DFT results

We ran r2SCAN on r2SCAN+rVV10 geometries on a surface Hf atom (bonded to 7 O, and to Cl of the adsorbate; 3.3 Å below the adsorbate-free surface's top heavy atom) beside intact adsorbed SiMeCl3 on amorphous HfO₂ surface with OH at an areal density of 6.7 nm⁻² (surface concentration Γ = 0.84 nm⁻²) (remark: one small patch, and a learned potential made the glass; at best metastable, as a reacted form is lower; a bond of the surface opens) and found that its Bader charge of Hf (ground state) is 2.64 e and its Bader charge of Hf (with the core hole, counting its charge) is 2.77 e.